Crystal & Space group & Case & Functional & Remark & Result & experiment \\
\hline
Mg$_3$ScPt$_{12}$ & P4/mmm & neutral antisite magnesium on the platinum sublattice (site 3 of 5), 32-atom cell, μ$_i$ = μ$_i$(pure element) & r2SCAN & - & E$_{form}$ -0.7 eV & - \\
Nb₂MoCN₂ & P3m1, #156 & Pb_Nb defect (next to 3 C and 3 N), site fraction 1/8 & r2SCAN & - & lattice parameter along the a axis 2.957 angstrom; c lattice constant 8.745 angstrom; avg. dopant–NN distance (6 neighbors) 2.444 angstrom; atomic volume change ΔΩ/Ω$_0$ 2.907 % & - \\
Cs$_2$KI$_3$(11$\bar{2}$0) slab & P$\bar{3}$m1 & t$_{film}$ = 7.9 Å & HSE06 & - & VBM depth below vacuum 5.7 eV & - \\
diiron carbide & Pbcm & - & HSE06 & - & magnetic moment 1.5 μB per atom & Fe2C (ε): saturation moment per atom 1.15 μB \\
Cu2AsO4 & I41/amd & neutral O interstitial, 28-atom cell, from the pure elements & HSE06 & doubtful: it includes the strain energy of another functional's geometry & E$_{form}$ 0.5 eV & - \\
Pb$_2$CdO$_2$I$_2$ & - & fluorine-for-oxygen substitution in a sheet, 1-in-10 replacement & r2SCAN & - & electron work function 2.8 eV & - \\
Rb$_2$MnSe$_2$ & Ibam & iron-for-manganese substitution, 1-in-6 replacement & BEEF-vdW & not the ground state & theoretical energy gap between occupied and unoccupied states 0.305 eV & - \\
Ba$_6$IrPt(11$\bar{2}$0) slab & R$\bar{3}$ & t$_{film}$ = 11.4 Å & HISS & doubtful: it includes the strain energy of another functional's geometry & surface energy σ 0.4 J m⁻² & - \\
MnFe$_2$Ni(11$\bar{2}$0) slab & P$\bar{6}$m2 & t$_{film}$ = 6.1 Å & r2SCAN & doubtful & surface energy σ 1.8 J m⁻² & - \\
MgCd2Hg2Se5 & I-4m2 & (100) surface, 8.6 Å film & mTASK & - & E$_{vac}$ − E$_{CBM}$ 3.9 eV & - \\
Bi$_6$WO$_{12}$ & R$\bar{3}$ & hydrogen-for-oxygen substitution (next to 1 W), 1-in-24 replacement & HSE06 & - & theoretical widest gap in the density of states around E$_F$ 3.631 eV; theoretical energy gap between occupied and unoccupied states 0.000 eV & - \\
β-magnesium molybdate & C2/m & gallium-for-magnesium substitution (site 1 of 2), 1-in-8 replacement & r²SCAN+rVV10 & - & energy of substitution 4.0 eV & - \\
SC16 gallium arsenide & - & copper-for-gallium substitution, 1-in-32 replacement & r2SCAN & - & energy of substitution 1.3 eV & - \\
cubic titanium trialuminide & - & palladium-for-titanium substitution, 1-in-8 replacement & r²SCAN+rVV10 & - & density of states within about 0.4 eV of the Fermi energy 0.436 states/eV per atom & - \\
Ti$_4$AuGa$_3$ & P4/mmm & - & PBEsol & - & density of states within about 0.4 eV of the Fermi energy 0.782 states/eV per atom & - \\
nickel dioxide & P6$_3$mc & 2D slab, 3L & rVV10 & - & E$_{vac}$ − E$_{CBM}$ 7.2 eV & - \\